First-principles data

Crystal & Case & Functional & Remark & NQCC C_Q for ¹⁷O [MHz] & Quadrupolar asymmetry parameter ηQ \\
\hline
InGaZnO4 (amorphous, low density, 5.24 g/cm³) & O atom (bonded to 3 Ga at 1.85 to 1.91 Å), quenched structure 1, no defects & r²SCAN & such values missed their lab check; a learned potential made the glass & 4.99 & 0.65 \\